Q: What does DFT-PBEsol give for a sheet of ZnIn2S4 (+1.2% biaxial strain in its plane) (remark: doubtful)?
A: The electron work function is 4.6 eV.

Q: What does rVV10 give for HfGeTa2O8 (space group Pmm2)?
A: The ΔHf is -2.7 eV per atom.

Task: estimate the PW91 result for monoclinic Y3In2Al3N8 (space group Cm) (-2.4% biaxial strain in the (001) plane).
Answer: calculated smallest direct gap 1.353 eV

Task: estimate the DFT-PBEsol result for tetragonal TaGa (space group P4/mmm).
Answer: mass per unit volume 12.84 g/cm3, mean distance to the closest neighbouring atom 2.818 Å, a 2.818 Å, c-axis lattice parameter 4.082 Å and mean Ta-site bond distance (CN = 12) 2.841 Å

Q: What does WC give for SnGe (space group Pmna) (+1% biaxial strain in the (001) plane)?
A: The N(E) within ~0.2 eV of EF is 0.112 states/eV per atom, the E_strain is 1.516 meV per atom and the direction-averaged in-plane stress σip (positive for tension) is 0.780 GPa.

Task: estimate the DFT-PBE result for trigonal ordered Sc0.5Al0.5N (space group P3m1) (at 9 GPa) (remark: without LO-TO splitting).
Answer: highest optical phonon frequency at Γ 690 cm^-1

Task: estimate the DFT-PBEsol result for tetragonal IrAl2 (space group P4/mmm) (+1% uniaxial strain along [110]) (remark: without LO-TO splitting).
Answer: highest optical phonon frequency at Γ 381 cm^-1

Task: estimate the SevenNet-l3i5+D3(BJ) (machine-learned potential) result for monoclinic ordered Si0.5Ge2.5N4 (space group Pm) (+1.6% biaxial strain in the (001) plane).
Answer: E_strain 6.099 meV per atom and direction-averaged in-plane stress σip (positive for tension) 4.983 GPa

Task: estimate the DFT (LDA) result for hexagonal TaMoS2Se2 (space group P-6m2) (+2.4% biaxial strain in the (0001) plane).
Answer: mean atomic volume 20 A^3/atom

Q: What does MACE-MPA-0 (machine-learned potential) give for TaNb2N3 (space group P-3m1) (at 7.5 GPa) (remark: doubtful: it relaxed to a cell whose proportions differ from the given one's by over 8%)?
A: The mean atomic volume is 11 A^3/atom.

Task: estimate the GFN1-xTB (tight binding) result for trigonal ordered Ge0.75Si0.25 (space group P3m1).
Answer: mean atomic volume 24 A^3/atom

Q: What does PET-MAD-S 1.6 (machine-learned potential) give for Al2NBr (space group P-6m2) (remark: doubtful: it includes the strain energy of another functional's geometry)?
A: The ΔHf is -0.6 eV per atom.

Q: What does DFT-PBEsol give for tetragonal CrMoO6 (space group P4/mmm) (at 2.5 GPa) (remark: doubtful)?
A: The calculated band gap Eg is 0.0 eV.

Task: estimate the DFT-PBE result for orthorhombic WTaO4 (space group Pmn2_1) (at 12 GPa).
Answer: N(E) within ~0.4 eV of EF 0.211 states/eV per atom and enthalpy difference with respect to the I-4m2 structure 1.17 meV per atom

Q: What does DFT (r2SCAN) give for trigonal MgAl2CGe (space group P3m1) (-2.4% uniaxial strain along [0001])?
A: The a is 3.765 Å, the c-axis lattice parameter is 6.144 Å, the mass per unit volume is 3.586 g/cm3, the mean distance to the closest neighbouring atom is 2.266 Å, the shortest Mg–neighbor distance in the first coordination shell is 2.668 Å and the longest Mg–X distance (X = first-shell neighbor) is 2.903 Å.

Q: What does SCAN give for rhombohedral barium titanium oxide (space group R3m) (+0.8% biaxial strain in the (10-10) plane)?
A: The effective mass of electrons is 1.27 m_0.
Experiment gives unstrained BaTiO3 (P4mm) an electron mass of 6.5 m_e.